Computed values

r2SCAN gives S_i^× in RbFeS2O8 (P-3, no. 147) (36-site supercell) (remark: not the ground state) a M_tot per cell of 15 Bohr magnetons and a maximum site-projected spin moment of 4.091 Bohr magnetons.

r2SCAN+D3(BJ)-ATM gives Si_P in Al8PAs7 (R3, no. 146) (1 in every 4 substituted) (remark: doubtful: the k-mesh, or the interpolation on it, may be too coarse) a M_tot per cell of 0.250 Bohr magnetons and a maximum site-projected spin moment of 0.046 Bohr magnetons.

r2SCAN+rVV10 predicts that vanadium substituting for Cr in hexagonal chromium disilicide (1 in every 9 substituted) has a M_tot per cell of 0.938 Bohr magnetons and a maximum site-projected spin moment of 0.279 Bohr magnetons.

r2SCAN gives Ge_As (site 3 of 6) in GaAl3B2As6 (P3m1, no. 156) (1 in every 24 substituted) (remark: doubtful: the moment doesn't fit the electron count, so bands are partly filled on this k-mesh) a M_tot per cell of 0.552 Bohr magnetons and a maximum site-projected spin moment of 0.115 Bohr magnetons.

r2SCAN+rVV10 gives Cs_K in K2H2FeOF5 (C2/c, no. 15) (1 in every 8 substituted) a M_tot per cell of 20 Bohr magnetons and a maximum site-projected spin moment of 4.140 Bohr magnetons.

SOGGA predicts that S_Sb in LiMnSb (P4/nmm, no. 129) (1 in every 8 substituted) (remark: doubtful) has a M_tot per cell of 0.002 Bohr magnetons and a maximum site-projected spin moment of 3.852 Bohr magnetons.

r2SCAN gives Ir_Ni in L12 PtNi3 (Pm-3m, no. 221) (1 in every 24 substituted) (remark: doubtful: two programs disagree under PBEsol) a M_tot per cell of 22.26 Bohr magnetons.

PBEsol gives Li_Al in aluminum nitride (AlN) (1 in every 36 substituted) a M_tot per cell of 2 Bohr magnetons and a maximum site-projected spin moment of 0.301 Bohr magnetons.